First-principles data

Ba2TaSnO6 (space group P4/mmm), periodic 2/2 multilayer by HSE03 => calculated band gap 0.0 eV
SnS2 (tin(IV) sulfide), sheet by HSEsol => electron affinity 5.0 eV